Calculated properties

formula & system & functional & remark & result \\
\hline
Rh(CH3C(O)CHC(CH2)O)(acac) adsorbed on Rh(211) & acac: acetylacetonate & RPBE//rev-vdW-DF2 & the same calculation in rev-vdW-DF2 missed its lab check & formation energy taking Rh(s), CH$_{4}$(g), H$_{2}$O(g) and H$_{2}$(g) as the reference states 12.90 eV \\
TiN(100) (clean surface) & reaction MoCl5 → MoCl4* + Cl* at a full inhibitor layer of thiophene (bound by thiophene → C4H3S* + ½ H2; 3.9 per nm²), 1.78 nm² cell, gas at 10 Pa & transition-state theory on optB88-vdW//r2SCAN+rVV10 & not checked against measurements; no saddle was found; the product can fall back, so it assumes a further step that takes 1 s; the products lie above the transition state; with estimated vibrations & log10 of the site-normalized net reaction rate in s⁻¹ at 250 °C, with competing channels neglected -7.5; log10 of the site-normalized net reaction rate in s⁻¹ at 400 °C, with competing channels neglected -5.8; log10 of the site-normalized net reaction rate in s⁻¹ at 550 °C, with competing channels neglected -5.4 \\
aqueous cleavage of the Si-O bond of Si(OPO(OH)2)(OSiH3)2-OSiH3 (a cluster model of SiO2) by HF & 3 further explicit waters, etchant at 1 mol/L, associative path & ωB97M-V/SMD//B3LYP-D4 & this method missed its lab check & electronic energy of the reactant complex relative to the isolated reactants -58.3 kJ mol⁻¹; electronic energy of TS1 (Si–F bond formation and H transfer) relative to the separated reactants -39.5 kJ mol⁻¹; electronic energy of the first intermediate (adduct) relative to the separated reactants -63.3 kJ mol⁻¹; ΔE$_{elec}$ of the H-transfer transition state TS2 vs. separated reactants -47.8 kJ mol⁻¹; E$_{el}$(INT2, adduct) − E$_{el}$(separated reactants) -51.9 kJ mol⁻¹; relative electronic energy of TS3 (Si-O scission, separated reactants set to zero) -46.7 kJ mol⁻¹ \\
α-cristobalite SiO2(101) with 4.9 single silanols per nm² & O atom (in Cl3H2HfO3Zr; bonded to H, Zr and Hf) of the adsorbed product of the step Zr-O-H* + HfCl4 → Zr-O-HfCl3* + HCl (earlier: ZrCl4 binds at O-H and loses Cl as HCl, then H2O replaces the grafted group's Cl with OH, releasing HCl (three times)), coverage 0.61 per nm² & r2SCAN ΔSCF on r2SCAN+rVV10 geometries & its lab check passed, but had no case like this; the product may have lower forms & O 1s XPS binding energy referred to the vacuum level of the surface before adsorption and calibrated to a single measured peak 538.48 eV; XPS chemical shift of O 1s from the substrate component 0.51 eV; O 1s CLS in the initial-state approximation, relative to the substrate peak 0.70 eV; final-state (screening) contribution to the O 1s binding energy shift from the substrate line -0.19 eV \\